DFT results

compound  symmetry  case  method  remark  classical capture barrier from the configuration-coordinate curves (hole capture at charge +2) [eV]  Marcus capture barrier (hole capture at charge +2) [eV]
monoclinic hafnia  P2_1/c  Ag_i center, total magnetic moment 0 μB for q = +3 and 1 μB for q = +2  hybrid DFT (HSE06)  the host also self-traps holes; such barriers missed their lab check, and real ones can be far lower  0.00  0.00